Mg2LaAs2 (P-3m1), (10-11) facet, 10.0 Å thin film
functional: DFT-LDA
remark: doubtful: it includes the strain energy of another functional's geometry
surface energy: 1.2 J/m^2

Ga5Al7 (C2/m), (100) surface, 6.6 Å film
functional: r2SCAN+D4+SOC
remark: doubtful: it includes the strain energy of another functional's geometry
surface energy: 0.9 J/m^2

Y2CS (P6_3/mmc), (11-20) facet, 7.3 Å thin film
functional: DFT-LDA
remark: doubtful: it includes the strain energy of another functional's geometry
surface energy: 1.6 J/m^2

ordered MgS0.2Se0.8 (Immm), (010) facet, 5.4 Å thin film
functional: PET-OMat-S (machine-learned potential)
surface energy: 0.3 J/m^2

V2O3 (C2/m), (100) surface, 5.0 Å film
functional: r2SCAN meta-GGA
surface energy: 1.1 J/m^2

TaWN2 (P3m1), (11-20) facet, 6.0 Å thin film
functional: HSE03
remark: doubtful: it includes the strain energy of another functional's geometry
surface energy: 1.1 J/m^2

Sr2AlGeP (P2_1/m), (010) facet, 4.2 Å thin film
functional: r2SCAN meta-GGA
surface energy: 0.6 J/m^2

AuAsTe (Cm), (010) facet, 8.0 Å thin film
functional: HSE03+SOC
remark: doubtful: it includes the strain energy of another functional's geometry
surface energy: 0.6 J/m^2

Rb2RhF6 (P-3m1), (11-20) facet, 8.8 Å thin film
functional: r2SCAN meta-GGA
surface energy: 0.4 J/m^2

Pt7Ag5 (P2/m), (100) surface, 11.9 Å film
functional: r2SCAN+SOC
remark: doubtful: it includes the strain energy of another functional's geometry
surface energy: 1.7 J/m^2

ordered Sc0.25In0.5Ga0.25N (C2/m), (010) facet, 6.4 Å thin film
functional: PET-MAD-S 1.6 (machine-learned potential)
surface energy: 1.9 J/m^2

ScCu2Al (Fm-3m), (110) surface, 4.3 Å film
functional: rVV10
remark: doubtful: it includes the strain energy of another functional's geometry
surface energy: 1.5 J/m^2

FeCo2Pt (P4mm), (110) facet, 3.7 Å thin film
functional: HSE06 hybrid DFT
remark: doubtful: it includes the strain energy of another functional's geometry
surface energy: 1.9 J/m^2

Sr2CuCrO3S (P4/nmm), (100) facet, 7.7 Å thin film
functional: r2SCAN+rVV10
remark: doubtful: it includes the strain energy of another functional's geometry
surface energy: 1.1 J/m^2

AgCuNiSn (Ama2), (100) facet, 8.7 Å thin film
functional: DFT-LDA
remark: doubtful: it includes the strain energy of another functional's geometry
surface energy: 1.3 J/m^2

Pt2Pd7 (P-31m), (11-20) facet, 4.8 Å thin film
functional: HISS
remark: doubtful: it includes the strain energy of another functional's geometry
surface energy: 1.6 J/m^2

Pb4CdTe5 (C2/m), (100) facet, 11.6 Å thin film
functional: MACE-MPA-0 (machine-learned potential)
surface energy: 0.3 J/m^2

Ti5NbCo4 (P4/mmm), (110) facet, 6.3 Å thin film
functional: DFT (PBEsol)
surface energy: 2.1 J/m^2

Sr2P (R-3m), (11-20) surface, 6.7 Å film
functional: HISS
remark: doubtful: it includes the strain energy of another functional's geometry
surface energy: 0.6 J/m^2

ScGa (Cmcm), (100) surface, 11.9 Å film
functional: HISS
remark: doubtful: it includes the strain energy of another functional's geometry
surface energy: 1.7 J/m^2

CaPdCd (Pnma), (100) facet, 10.8 Å thin film
functional: DFT (PBEsol)
surface energy: 1.2 J/m^2

Hf2TaSi2 (P4/mbm), (100) surface, 10.2 Å film
functional: r2SCAN+rVV10
surface energy: 3.1 J/m^2

LaInOSe2 (Aem2), (110) facet, 10.6 Å thin film
functional: r2SCAN meta-GGA
surface energy: 0.6 J/m^2

Sr5SnSe6 (C2/m), (010) surface, 13.1 Å film
functional: SevenNet-0 (machine-learned potential)
surface energy: 0.5 J/m^2

SrSbO2Cl (Cmcm), (100) surface, 5.6 Å film
functional: SevenNet-0+D3(BJ) (machine-learned potential)
surface energy: 0.9 J/m^2

YAuIn (P-62m), (10-10) facet, 13.2 Å thin film
functional: PET-OMAD-S (machine-learned potential)
surface energy: 1.3 J/m^2

ZrRh3Zn2 (P-3m1), (10-10) facet, 7.5 Å thin film
functional: HSE03
remark: doubtful: it includes the strain energy of another functional's geometry
surface energy: 2.1 J/m^2

NbRh (Pmma), (100) facet, 13.6 Å thin film
functional: SG4
remark: doubtful: it includes the strain energy of another functional's geometry
surface energy: 2.5 J/m^2

LaCN2F (P2_1/m), (110) facet, 9.4 Å thin film
functional: r2SCAN meta-GGA
surface energy: 0.6 J/m^2

ordered Mg0.5Hg0.5S (Cm), (010) facet, 7.6 Å thin film
functional: WC
remark: doubtful: it includes the strain energy of another functional's geometry
surface energy: 0.5 J/m^2

MgRuO4 (P2/c), (001) facet, 10.1 Å thin film
functional: AM05
surface energy: 1.2 J/m^2

NbRuNiAl (F-43m), (110) facet, 6.4 Å thin film
functional: PET-OMat-S (machine-learned potential)
surface energy: 1.9 J/m^2